Calculated properties

Q: What does r2SCAN give for tetragonal CeNiB4 [I4/mmm, #139]?
A: The average Ce Bader charge is 1.68 e, the average Ni Bader charge is -0.06 e and the average B Bader charge is -0.40 e.

Task: estimate the r2SCAN result for orthorhombic Sr2MnUS5 [Cmc21, #36].
Answer: calculated minimum direct energy gap 0.86 eV and calculated SOC-corrected band gap 0.66 eV